DFT results

formula  space group  case  method  remark  result
rutile tin(IV) oxide  P42/mnm, tetragonal  Cu replacing Sn (Cu_Sn), charge 0, spin 3/2, about C2v symmetry, nucleus: O with 1 Cu at 2.01 Å and 2 Sn at 2.05 Å, 2.01 Å from the atom with the most spin, mean of 4 alike  r²SCAN on HSE06 geometries  the ground state is unsure; in a test radical the isotropic part was over 25% off the all-electron value  ¹⁷O Fermi contact term -22.8 MHz; anisotropic part b of the ¹⁷O hyperfine interaction (A∥ = a_iso + 2b) -7.35 MHz
ferroelectric o-phase (Pca21) Hf0.5Zr0.5O2 (001) layer between two grounded Ta-terminated TaN (111) contacts  -  8 cation planes thick, ordered alloy, rock-salt TaN strained to fit the film, abrupt single-domain model, polarization counted from cubic fluorite, with 1/2 O removed and 1/2 N added for each outermost cation at its top interface, polarized away from the top interface, at the interface that the polarization points toward  r²SCAN+rVV10  not checked against measurements; an electrode reconstructed  d(outermost film cations–first electrode plane) 2.55 Å; intralayer buckling of the electrode's 1st layer 0.43 Å; areal charge density σ of the nearer electrode half from Bader analysis 1.36 e/nm²; mean QTAIM charge of the outermost O atoms in the film -1.32 e; furthest extent of the film's oxygen beyond its last cation layer towards the electrode 1.01 Å
bilayer of α-In2Se3-type Al2Te3 (fourfold side down) in AbBcA AbBcA stacking  -  bottom-up stacking notation, uppercase anions  HSE06-D3(BJ) on r²SCAN+rVV10 geometries  not checked against measurements; rough, as the gap is nearly or fully closed; sensitive to the layer spacing, which this method didn't relax  ΔE vs. AbBcA BcCaB stacking 152.49 meV per unit cell
adsorbed Nb atom on the Si-terminated (10-12) surface of NbSi2 carrying 15.6 preadsorbed Si per nm²  -  slab cell with a surface area of 1.53 nm²  rev-vdW-DF2  the surface itself rearranges; the layer rearranges into a lower form than its reference; an adsorbed state may be short-lived; the layer has a lower arrangement that the search missed; the layer is metastable  Bader charge on the adsorbate (net) 0.76 e; adsorbate-induced work function change 0.01 eV; largest harmonic frequency of the adsorbed species 234 cm-1
elementary step RuCl2(CO)3* ⟶ RuCl2(CO)2* + CO* on RuAl(100) (Al termination) precovered with 1.9 CH3CH(CH2)CH3/nm²  -  slab cell with a surface area of 1.07 nm²  optB88-vdW//rev-vdW-DF2  the same calculation in rev-vdW-DF2 missed its lab check on clean surfaces' barriers  transition-state energy referenced to the vapor-phase reactant -3.74 eV; transition-state destabilisation relative to the clean surface, both energies referenced to the gas (positive = less stable) 0.05 eV
hafnon (hafnium(IV) silicate)  -  Si–vacancy complex (Si_Hf–V_Hf), charge -1, spin 1/2, about C1 symmetry, nucleus: Si with 4 O at 1.62 to 1.63 Å, 3.49 Å from the atom with the most spin  hybrid DFT (HSE06)  the isotropic part lacks core polarization  ²⁹Si Fermi contact term 0.87 MHz; silicon-29 dipolar hyperfine coupling constant (A∥ − A_iso)/2 -0.36 MHz
Pt(111)/wz-AlN(0001)/Pt(111) heterostructure under short-circuit conditions  -  8 cation planes thick, fcc Pt strained to fit the film, abrupt single-domain model, with 1/3 N removed and 1/3 O added for each outermost cation at its top interface, at the top electrode  RPBE on r²SCAN+rVV10 geometries  the same calculation in r2SCAN+rVV10 missed its lab check; an electrode reconstructed; includes any change in the interface's bonding  change in the interfacial barrier EC − EF on ferroelectric switching (P away from minus toward the electrode) 0.65 eV
Zn substituting for Rh at the Σ3 (112)[1-10] symmetric tilt grain boundary in RhAl with the CsCl structure  -  1 solute atom per 0.87 nm²  DFT (PBEsol)  not checked against measurements  change in ideal work of separation per segregant atom, Rice-Wang thermodynamic model, segregant at its most favourable site on either fracture surface (negative if embrittling) -1.31 eV